First-principles data

crystal	case	theory	remark	Fermi contact hyperfine constant of ⁷⁵As [MHz]	⁷⁵As dipolar hyperfine coupling A$_{dip}$ (A∥ = A$_{iso}$ + 2A_dip) [MHz]
cubic GaAs	B substituting for Ga adjacent to a vacancy on the As sublattice (BGa–VAs), charge 0, spin 1/2, about Cs symmetry, nucleus: As with 4 Ga at 2.44 to 2.50 Å, 6.59 Å from the atom with the most spin, mean of 2 alike	DFT-HSE06	this charge is never the stable one; the isotropic part lacks core polarization; in a test radical the isotropic part was over 25% off the all-electron value	46.1	1.66